First-principles data

We ran GW (G0W0@PBE) on ordered ZnS$_{0.5}$Se$_{0.5}$ (space group P$\bar{4}$m2) (+4.5% biaxial strain in the (001) plane) and found that its computed minimum direct energy gap is 2.347 eV.